DFT results

KNaSb2O4 (C2, no. 5) by r2SCAN + SOC -> valence spin splitting 0.00 meV, conduction spin splitting 0.00 meV
Cs4Au2BiSb (Amm2, no. 38) by r2SCAN + SOC -> valence spin splitting 16 meV, valence spin splitting coefficient α 0.12 eV Å, conduction spin splitting 46 meV
GeAt2 (R-3m, no. 166) by r2SCAN + SOC -> valence spin splitting 0.00 meV, valence spin splitting coefficient α 0.00 eV Å, conduction spin splitting 0.00 meV, conduction spin splitting coefficient α 0.00 eV Å
Ba2NCl (R3m) by r2SCAN + SOC -> valence spin splitting 20 meV, valence spin splitting coefficient α 0.10 eV Å, conduction spin splitting 0.00 meV